DFT results

H-terminated Si₀.₅Ge₀.₅(100)-(2×1) with one H per dimer atom, etch step (*Si)2Si(OH)2 + H2O(g) + H2O(g) → (*Si)Si(OH)3 + *SiH + H2O(g) (H2O breaking the Si-Si back bond, with a second H2O as the proton's relay; once the site has reacted with 1 H2O), at the Si that starts bonded to O at 1.64, O at 1.65, Si at 2.36 and Si at 2.36 Å, whose 2.36 Å bond breaks, 1.22 nm² cell / transition-state theory on HSE06-D3(BJ)//r2SCAN+rVV10 with a ωB97M-V cluster correction (remark: r2SCAN+rVV10 missed its lab check on barriers; one random arrangement of the alloy) / log10 of the rate constant of crossing the barrier in s⁻¹ (from the adsorbed state, 25 °C) -13.4 / log10 of the rate constant of crossing the barrier in s⁻¹ (from the adsorbed state, 250 °C) -2.9 / log10 of the rate constant of crossing the barrier in s⁻¹ (from the adsorbed state, 600 °C) 2.5
Si(111) surface with each topmost Si atom bonded to one H atom, etch step (*Si)GeF3 → *SiF + GeF2(g) (GeF2 leaving), 1.15 nm² cell / transition-state theory on HSE06-D3(BJ)//r2SCAN+rVV10 with a ωB97M-V cluster correction (remark: r2SCAN+rVV10 missed its lab check on barriers) / log10 of the rate constant of crossing the barrier in s⁻¹ (25 °C) -6.3 / log10 of the rate constant of crossing the barrier in s⁻¹ (250 °C) 2.0 / log10 of the rate constant of crossing the barrier in s⁻¹ (600 °C) 6.5
hydroxylated α-cristobalite SiO₂(101) (single silanols, 4.9 OH/nm²), reaction Ge-O-H* + SiCl4 → Ge-O-SiCl3* + HCl (next cycle's ligand exchange; following O-H* + GeCl4 → O-GeCl3* + HCl and then O-GeCl3* + H2O → O-GeCl2(OH)* + HCl and then O-GeCl2(OH)* + H2O → O-GeCl(OH)2* + HCl and then O-GeCl(OH)2* + H2O → O-Ge(OH)3* + HCl; the grafted Ge is bonded to one O of the surface), 1.63 nm² cell / transition-state theory on rev-vdW-DF2//r2SCAN+rVV10 (remark: r2SCAN+rVV10 missed its lab check on barriers; a lower path may exist) / log10 of the rate constant of crossing the barrier in s⁻¹ (from the adsorbed state, 300 °C) 5.3 / log10 of the rate constant of crossing the barrier in s⁻¹ (from the adsorbed state, 400 °C) 6.3
otherwise Cl-saturated Ge(001)(2×1), reaction C2H2(g) → C2H2* (addition to dangling bonds; one C atom bonds to each site) at the two atoms of one dimer (bare Ge and bare Ge), 2.56 nm² cell / transition-state theory on HSE06-D3(BJ)//r2SCAN+rVV10 (remark: r2SCAN+rVV10 missed its lab check on barriers) / log10 of the rate constant of crossing the barrier in s⁻¹ (from the adsorbed state, 300 °C) 9.4 / log10 of the rate constant of crossing the barrier in s⁻¹ (from the adsorbed state, 400 °C) 9.8 / log10 of the rate constant of crossing the barrier in s⁻¹ (from the adsorbed state, 500 °C) 10.1
HfF₄(100) slab, ligand transfer F* + AlCl3 → Cl* + AlFCl2, which hands Cl to a top Hf atom (originally bonded to 6 F), 1.52 nm² cell / transition-state theory on HSE06-D3(BJ)//r2SCAN+rVV10 (remark: r2SCAN+rVV10 missed its lab check on barriers; the products lie above the transition state) / log10 of the rate constant of crossing the barrier in s⁻¹ (from the adsorbed state, 150 °C) 8.0 / log10 of the rate constant of crossing the barrier in s⁻¹ (from the adsorbed state, 250 °C) 8.8 / log10 of the rate constant of crossing the barrier in s⁻¹ (from the adsorbed state, 350 °C) 9.3
uncovered (0001) surface of beta-phase Si₃N₄, etch step Br2(g) → Br (on 1 N and 1 Si) + Br (on 1 Si) (Br2 breaking its Br-Br bond), 1.50 nm² cell / transition-state theory on r2SCAN+rVV10 (remark: not checked against measurements; a lower path may exist; the surface is metastable, as it has a lower form) / log10 of the rate constant of crossing the barrier in s⁻¹ (from the adsorbed state, 25 °C) 3.0 / log10 of the rate constant of crossing the barrier in s⁻¹ (from the adsorbed state, 250 °C) 7.1 / log10 of the rate constant of crossing the barrier in s⁻¹ (from the adsorbed state, 600 °C) 9.2
otherwise uncovered germanium (001) surface with 2×1 periodicity, reaction Br* + H* → HBr(g) (recombinative desorption) at facing atoms of two dimer rows (Ge-Br and Sn-H), 2.56 nm² cell / transition-state theory on r2SCAN+rVV10 (remark: this method missed its lab check on barriers; the products lie above the transition state) / log10 of the rate constant of crossing the barrier in s⁻¹ (300 °C) 4.4 / log10 of the rate constant of crossing the barrier in s⁻¹ (400 °C) 5.7 / log10 of the rate constant of crossing the barrier in s⁻¹ (500 °C) 6.6
unpassivated clean InAs(110) surface, reaction PH2C(CH3)3(g) → PHC(CH3)3* + H* (dissociative adsorption; PHC(CH3)3 goes to the In atom and H to the As atom) at two bonded surface atoms (bare In and bare As), 1.57 nm² cell / transition-state theory on HSE06-D3(BJ)//r2SCAN+rVV10 (remark: r2SCAN+rVV10 missed its lab check on barriers) / log10 of the rate constant of crossing the barrier in s⁻¹ (from the adsorbed state, 400 °C) 1.9 / log10 of the rate constant of crossing the barrier in s⁻¹ (from the adsorbed state, 550 °C) 3.9 / log10 of the rate constant of crossing the barrier in s⁻¹ (from the adsorbed state, 700 °C) 5.4
adsorbate-free Au(111), reaction WCl5 → WCl4* + Cl* (dissociative adsorption), 1.16 nm² cell / transition-state theory on rev-vdW-DF2//r2SCAN+rVV10 (remark: r2SCAN+rVV10 missed its lab check on barriers) / log10 of the rate constant of crossing the barrier in s⁻¹ (from the adsorbed state, 300 °C) 7.1 / log10 of the rate constant of crossing the barrier in s⁻¹ (from the adsorbed state, 400 °C) 7.8
unmodified β-Mo₂N(001) surface, etch step *NH + HCl(g) → Cl (on 2 Mo) + *NH-H (HCl splitting its H-Cl bond; once the site has reacted with 1 HCl), 1.44 nm² cell / transition-state theory on RPBE//r2SCAN+rVV10 (remark: not checked against measurements; a barrierless path may exist; a higher saddle may lie on the way; a lower path may exist; its electronic state is in doubt; r2SCAN+rVV10's magnetism here may be an artefact; the saddle covers only a later part of the step; the surface is metastable, as it has a lower form) / log10 of the rate constant of crossing the barrier in s⁻¹ (from the start of the path, 25 °C) -10.7 / log10 of the rate constant of crossing the barrier in s⁻¹ (from the start of the path, 250 °C) -0.6 / log10 of the rate constant of crossing the barrier in s⁻¹ (from the start of the path, 600 °C) 4.8
clean monoclinic HfO₂ (1̄11) surface, reaction MgCp2 → Mg(C5H5)* + C5H5* (dissociative adsorption), 1.31 nm² cell / transition-state theory on r2SCAN+rVV10 (remark: this method missed its lab check on barriers; a lower path may exist) / log10 of the rate constant of crossing the barrier in s⁻¹ (from the adsorbed state, 100 °C) 8.0 / log10 of the rate constant of crossing the barrier in s⁻¹ (from the adsorbed state, 200 °C) 9.0 / log10 of the rate constant of crossing the barrier in s⁻¹ (from the adsorbed state, 300 °C) 9.6 / log10 of the rate constant of crossing the barrier in s⁻¹ (from the adsorbed state, 400 °C) 10.1
otherwise bare GaSb(110), reaction AsH2* → AsH* + H* (decomposition of an adsorbed fragment; the group's H moves to a surface Sb atom that is three or more bonds from its site, and its As atom bonds to a surface Ga atom that is two bonds from its site) at two bonded surface atoms (Ga-AsH2 and Sb-H), 1.58 nm² cell / transition-state theory on RPBE//r2SCAN+rVV10 (remark: r2SCAN+rVV10 missed its lab check on barriers; the surface rearranged as it relaxed) / log10 of the rate constant of crossing the barrier in s⁻¹ (400 °C) 1.0 / log10 of the rate constant of crossing the barrier in s⁻¹ (550 °C) 3.0 / log10 of the rate constant of crossing the barrier in s⁻¹ (700 °C) 4.4
non-crystalline Si₂N₂O with functional groups at areal densities of 1.7 nm⁻² (NH₂), 3.4 nm⁻² (OH) and 3.4 nm⁻² (NH), etch step (*NH)2(*O)Si(OH) + HF(g) + H2O(g) → (*NH)2SiF(OH) + *OH + H2O(g) (HF breaking the Si-O back bond, with H2O as the proton's relay), at the Si that starts bonded to O at 1.62, O at 1.66, N at 1.70 and N at 1.73 Å, whose 1.66 Å bond breaks, 1.18 nm² cell / transition-state theory on r2SCAN+rVV10 (remark: this method missed its lab check on barriers; a lower path may exist; its edge-sharing tetrahedra may be unusually reactive; one patch of a glass that a learned potential made; one site of one small amorphous model; the surface is metastable, as it has a lower form) / log10 of the rate constant of crossing the barrier in s⁻¹ (from the adsorbed state, 25 °C) -27.2 / log10 of the rate constant of crossing the barrier in s⁻¹ (from the adsorbed state, 250 °C) -10.5 / log10 of the rate constant of crossing the barrier in s⁻¹ (from the adsorbed state, 600 °C) -1.7
hydroxylated α-Al₂O₃ substrate, (0001) face, bridging OH site density 15.3 nm⁻², reaction O-H* + O-AlCl2* → (O)2AlCl* + HCl (later ligand exchange; following O-H* + AlCl3 → O-AlCl2* + HCl; the grafted Al is bonded to one O and two OH of the surface), 1.37 nm² cell / transition-state theory on RPBE//r2SCAN+rVV10 (remark: r2SCAN+rVV10 missed its lab check on barriers) / log10 of the rate constant of crossing the barrier in s⁻¹ (100 °C) 6.5 / log10 of the rate constant of crossing the barrier in s⁻¹ (200 °C) 7.8 / log10 of the rate constant of crossing the barrier in s⁻¹ (300 °C) 8.6 / log10 of the rate constant of crossing the barrier in s⁻¹ (400 °C) 9.2
α-PdCl2(110), ligand transfer Cl* + Zn(C2H5)2 → C2H5* + ZnCl(C2H5), which hands C2H5 to a top Pd atom (originally bonded to 4 Cl), 1.55 nm² cell / transition-state theory on rev-vdW-DF2//r2SCAN+rVV10 (remark: r2SCAN+rVV10 missed its lab check on barriers) / log10 of the rate constant of crossing the barrier in s⁻¹ (from the adsorbed state, 150 °C) 5.2 / log10 of the rate constant of crossing the barrier in s⁻¹ (from the adsorbed state, 250 °C) 6.6 / log10 of the rate constant of crossing the barrier in s⁻¹ (from the adsorbed state, 350 °C) 7.6
otherwise clean GaAs(111)A-2×2, reaction Cl* + H* → HCl(g) (recombinative desorption) at two bonded surface atoms (Ga-Cl and As-H), 1.66 nm² cell / transition-state theory on rev-vdW-DF2//r2SCAN+rVV10 (remark: r2SCAN+rVV10 missed its lab check on barriers) / log10 of the rate constant of crossing the barrier in s⁻¹ (400 °C) 6.5 / log10 of the rate constant of crossing the barrier in s⁻¹ (550 °C) 7.7 / log10 of the rate constant of crossing the barrier in s⁻¹ (700 °C) 8.5